InGaZnO4 [P2/m], Zn on Ga's site next to interstitial H, Ga and Zn ordered in rows, charge 0, atom: O with 1 Ga at 1.86 Å and 3 Zn at 1.94 to 2.23 Å, 1.9 Å from the defect
functional: r2SCAN ΔSCF
remark: such values missed their lab check
O 1s core-level shift relative to the same site in the perfect crystal: -0.36 eV
O 1s core-level shift with respect to the site-averaged pristine bulk value: -0.10 eV
initial-state contribution to the O 1s core-level shift relative to the same site in the perfect crystal: -0.35 eV
final-state contribution to the O 1s core-level shift relative to the same site in the perfect crystal: -0.01 eV